Calculated properties

We ran r2SCAN on koutekite (Cu5As2) and found that its average interband ε_2 from 800 to 2500 nm is 20.8, its volume-normalized absorption cross-section of a small spherical particle in water, averaged over λ = 700–1350 nm is 7.6 μm² per μm³ and its volume-normalized absorption cross-section of a small spherical particle in water, averaged over λ = 400–700 nm is 11.6 μm² per μm³.
We ran r2SCAN on As10Se3 (R-3m, #166) and found that its average interband ε_2 from 800 to 2500 nm is 18.1, its volume-normalized absorption cross-section of a small spherical particle in water, averaged over λ = 700–1350 nm is 2.5 μm² per μm³ and its volume-normalized absorption cross-section of a small spherical particle in water, averaged over λ = 400–700 nm is 7.0 μm² per μm³.
We ran r2SCAN+rVV10 on Ba2ZnIn7 (P-4m2, #115) and found that its average interband ε_2 from 800 to 2500 nm is 25.1, its volume-normalized absorption cross-section of a small spherical particle in water, averaged over λ = 700–1350 nm is 5.2 μm² per μm³ and its volume-normalized absorption cross-section of a small spherical particle in water, averaged over λ = 400–700 nm is 12.2 μm² per μm³.
When TmNiGe (Pnma, #62) is calculated with r2SCAN, the average interband ε_2 from 800 to 2500 nm is 18.1, the volume-normalized absorption cross-section of a small spherical particle in water, averaged over λ = 700–1350 nm is 7.3 μm² per μm³ and the volume-normalized absorption cross-section of a small spherical particle in water, averaged over λ = 400–700 nm is 15.8 μm² per μm³.
We ran r2SCAN on Cu3TiTe4 (P-43m, #215) and found that its average interband ε_2 from 800 to 2500 nm is 3.3, its volume-normalized absorption cross-section of a small spherical particle in water, averaged over λ = 700–1350 nm is 4.3 μm² per μm³ and its volume-normalized absorption cross-section of a small spherical particle in water, averaged over λ = 400–700 nm is 11.4 μm² per μm³.
We ran r2SCAN on HfCoSi (Pnma, #62) and found that its average interband ε_2 from 800 to 2500 nm is 28.2, its volume-normalized absorption cross-section of a small spherical particle in water, averaged over λ = 700–1350 nm is 4.0 μm² per μm³ and its volume-normalized absorption cross-section of a small spherical particle in water, averaged over λ = 400–700 nm is 13.1 μm² per μm³.
When ScNiSn (Pnma, #62) is calculated with r2SCAN, the average interband ε_2 from 800 to 2500 nm is 20.8, the volume-normalized absorption cross-section of a small spherical particle in water, averaged over λ = 700–1350 nm is 6.7 μm² per μm³ and the volume-normalized absorption cross-section of a small spherical particle in water, averaged over λ = 400–700 nm is 15.7 μm² per μm³.
We ran r2SCAN on Sc8C3N (R-3m, #166) and found that its average interband ε_2 from 800 to 2500 nm is 16.8, its volume-normalized absorption cross-section of a small spherical particle in water, averaged over λ = 700–1350 nm is 7.6 μm² per μm³ and its volume-normalized absorption cross-section of a small spherical particle in water, averaged over λ = 400–700 nm is 20.0 μm² per μm³.
We ran r2SCAN on Sc2N (I4_1/amd, #141) and found that its average interband ε_2 from 800 to 2500 nm is 17.0, its volume-normalized absorption cross-section of a small spherical particle in water, averaged over λ = 700–1350 nm is 10.4 μm² per μm³ and its volume-normalized absorption cross-section of a small spherical particle in water, averaged over λ = 400–700 nm is 17.6 μm² per μm³.
When ScPdSi (Pnma, #62) is calculated with r2SCAN, the average interband ε_2 from 800 to 2500 nm is 25.3, the volume-normalized absorption cross-section of a small spherical particle in water, averaged over λ = 700–1350 nm is 6.1 μm² per μm³ and the volume-normalized absorption cross-section of a small spherical particle in water, averaged over λ = 400–700 nm is 17.2 μm² per μm³.
We ran r2SCAN on La4In2O (I4/mmm, #139) and found that its average interband ε_2 from 800 to 2500 nm is 31.4, its volume-normalized absorption cross-section of a small spherical particle in water, averaged over λ = 700–1350 nm is 6.9 μm² per μm³ and its volume-normalized absorption cross-section of a small spherical particle in water, averaged over λ = 400–700 nm is 23.6 μm² per μm³.
When Co2Al (P-3m1, #164) is calculated with r2SCAN, the average interband ε_2 from 800 to 2500 nm is 23.8, the volume-normalized absorption cross-section of a small spherical particle in water, averaged over λ = 700–1350 nm is 4.5 μm² per μm³ and the volume-normalized absorption cross-section of a small spherical particle in water, averaged over λ = 400–700 nm is 20.3 μm² per μm³.
When LaCr2Si2C (P4/mmm, #123) is calculated with r2SCAN, the average interband ε_2 from 800 to 2500 nm is 32.5, the volume-normalized absorption cross-section of a small spherical particle in water, averaged over λ = 700–1350 nm is 5.3 μm² per μm³ and the volume-normalized absorption cross-section of a small spherical particle in water, averaged over λ = 400–700 nm is 12.9 μm² per μm³.
We ran r2SCAN+rVV10 on Na8Ag3 (R-3m, #166) and found that its average interband ε_2 from 800 to 2500 nm is 30.8, its volume-normalized absorption cross-section of a small spherical particle in water, averaged over λ = 700–1350 nm is 2.7 μm² per μm³ and its volume-normalized absorption cross-section of a small spherical particle in water, averaged over λ = 400–700 nm is 50.9 μm² per μm³.
When Ca4RhAu (C2/c) is calculated with r2SCAN, the average interband ε_2 from 800 to 2500 nm is 32.6, the volume-normalized absorption cross-section of a small spherical particle in water, averaged over λ = 700–1350 nm is 6.5 μm² per μm³ and the volume-normalized absorption cross-section of a small spherical particle in water, averaged over λ = 400–700 nm is 35.5 μm² per μm³.
When CaMg2Cu9 (P6_3/mmc, #194) is calculated with r2SCAN, the average interband ε_2 from 800 to 2500 nm is 49.2, the volume-normalized absorption cross-section of a small spherical particle in water, averaged over λ = 700–1350 nm is 1.9 μm² per μm³ and the volume-normalized absorption cross-section of a small spherical particle in water, averaged over λ = 400–700 nm is 23.0 μm² per μm³.
We ran r2SCAN on ZrW7 (P4/mmm, #123) and found that its average interband ε_2 from 800 to 2500 nm is 37.6, its volume-normalized absorption cross-section of a small spherical particle in water, averaged over λ = 700–1350 nm is 4.2 μm² per μm³ and its volume-normalized absorption cross-section of a small spherical particle in water, averaged over λ = 400–700 nm is 11.3 μm² per μm³.
We ran r2SCAN on YAgAl2 (R-3m, #166) and found that its average interband ε_2 from 800 to 2500 nm is 32.6, its volume-normalized absorption cross-section of a small spherical particle in water, averaged over λ = 700–1350 nm is 6.4 μm² per μm³ and its volume-normalized absorption cross-section of a small spherical particle in water, averaged over λ = 400–700 nm is 14.1 μm² per μm³.
We ran r2SCAN on MnFe2Co3 (P-3m1, #164) and found that its average interband ε_2 from 800 to 2500 nm is 30.2, its volume-normalized absorption cross-section of a small spherical particle in water, averaged over λ = 700–1350 nm is 4.6 μm² per μm³ and its volume-normalized absorption cross-section of a small spherical particle in water, averaged over λ = 400–700 nm is 11.8 μm² per μm³.
We ran r2SCAN+rVV10 on Zr2Se (Pnnm, #58) and found that its average interband ε_2 from 800 to 2500 nm is 35.5, its volume-normalized absorption cross-section of a small spherical particle in water, averaged over λ = 700–1350 nm is 4.9 μm² per μm³ and its volume-normalized absorption cross-section of a small spherical particle in water, averaged over λ = 400–700 nm is 14.6 μm² per μm³.
When Co2MnSn (Fm-3m, #225) is calculated with r2SCAN, the average interband ε_2 from 800 to 2500 nm is 7.2, the volume-normalized absorption cross-section of a small spherical particle in water, averaged over λ = 700–1350 nm is 9.4 μm² per μm³ and the volume-normalized absorption cross-section of a small spherical particle in water, averaged over λ = 400–700 nm is 9.0 μm² per μm³.
We ran r2SCAN+rVV10 on Sc5S7 (C2/m, #12) and found that its average interband ε_2 from 800 to 2500 nm is 4.4, its volume-normalized absorption cross-section of a small spherical particle in water, averaged over λ = 700–1350 nm is 6.6 μm² per μm³ and its volume-normalized absorption cross-section of a small spherical particle in water, averaged over λ = 400–700 nm is 2.3 μm² per μm³.
We ran r2SCAN on CaCu3Mn2Ru2O12 (C2/m, #12) and found that its average interband ε_2 from 800 to 2500 nm is 9.5, its volume-normalized absorption cross-section of a small spherical particle in water, averaged over λ = 700–1350 nm is 7.2 μm² per μm³ and its volume-normalized absorption cross-section of a small spherical particle in water, averaged over λ = 400–700 nm is 14.8 μm² per μm³.
We ran r2SCAN on ZrFe3Si2 (C2/m, #12) and found that its average interband ε_2 from 800 to 2500 nm is 42.5, its volume-normalized absorption cross-section of a small spherical particle in water, averaged over λ = 700–1350 nm is 5.0 μm² per μm³ and its volume-normalized absorption cross-section of a small spherical particle in water, averaged over λ = 400–700 nm is 15.0 μm² per μm³.
When Sc3IrO (Cmcm, #63) is calculated with r2SCAN, the average interband ε_2 from 800 to 2500 nm is 29.0, the volume-normalized absorption cross-section of a small spherical particle in water, averaged over λ = 700–1350 nm is 6.3 μm² per μm³ and the volume-normalized absorption cross-section of a small spherical particle in water, averaged over λ = 400–700 nm is 18.7 μm² per μm³.
When Ti8C3N4 (R-3m) is calculated with r2SCAN, the average interband ε_2 from 800 to 2500 nm is 31.7, the volume-normalized absorption cross-section of a small spherical particle in water, averaged over λ = 700–1350 nm is 6.0 μm² per μm³ and the volume-normalized absorption cross-section of a small spherical particle in water, averaged over λ = 400–700 nm is 17.9 μm² per μm³.
When Mg2Ir6B (Fm-3m, #225) is calculated with r2SCAN, the average interband ε_2 from 800 to 2500 nm is 56.8, the volume-normalized absorption cross-section of a small spherical particle in water, averaged over λ = 700–1350 nm is 4.2 μm² per μm³ and the volume-normalized absorption cross-section of a small spherical particle in water, averaged over λ = 400–700 nm is 16.1 μm² per μm³.
When Zr8C5 (R-3m, #166) is calculated with r2SCAN, the average interband ε_2 from 800 to 2500 nm is 28.4, the volume-normalized absorption cross-section of a small spherical particle in water, averaged over λ = 700–1350 nm is 7.35 μm² per μm³ and the volume-normalized absorption cross-section of a small spherical particle in water, averaged over λ = 400–700 nm is 16.1 μm² per μm³.
When Ti3MoNi (R3m) is calculated with r2SCAN, the average interband ε_2 from 800 to 2500 nm is 62.4, the volume-normalized absorption cross-section of a small spherical particle in water, averaged over λ = 700–1350 nm is 2.96 μm² per μm³ and the volume-normalized absorption cross-section of a small spherical particle in water, averaged over λ = 400–700 nm is 11.2 μm² per μm³.
When Sc4RhIn (F-43m, #216) is calculated with r2SCAN, the average interband ε_2 from 800 to 2500 nm is 40.8, the volume-normalized absorption cross-section of a small spherical particle in water, averaged over λ = 700–1350 nm is 5.3 μm² per μm³ and the volume-normalized absorption cross-section of a small spherical particle in water, averaged over λ = 400–700 nm is 17.6 μm² per μm³.
When Hf2Sb3Te (Cm, #8) is calculated with r2SCAN+rVV10, the average interband ε_2 from 800 to 2500 nm is 18.7, the volume-normalized absorption cross-section of a small spherical particle in water, averaged over λ = 700–1350 nm is 5.01 μm² per μm³ and the volume-normalized absorption cross-section of a small spherical particle in water, averaged over λ = 400–700 nm is 9.7 μm² per μm³.
When Sc4GeTe3 (Cmmm) is calculated with r2SCAN, the average interband ε_2 from 800 to 2500 nm is 7.9, the volume-normalized absorption cross-section of a small spherical particle in water, averaged over λ = 700–1350 nm is 8.8 μm² per μm³ and the volume-normalized absorption cross-section of a small spherical particle in water, averaged over λ = 400–700 nm is 14.8 μm² per μm³.